| crystal | case | method | remark | harmonic vibrational frequency [cm-1] | harmonic wavenumber after deuteration (H → D) [cm-1] |
|---|---|---|---|---|---|
| a-SiO2 surface at a coverage of 4.1 OH/nm² | band of the O-H stretch of hydrogen-bonded OH bonded to Si (one mode per cell) at the reacting site after the step O-H* + O-MoOCl3* → (O)2MoOCl2* + HCl (earlier: MoOCl4 binds at O-H and loses Cl as HCl), 1.5 nm² cell | r²SCAN+rVV10 | such values missed their lab check in r2SCAN+rVV10; one small patch, and a learned potential made the glass; the product may have lower forms | 3543 | 2585 |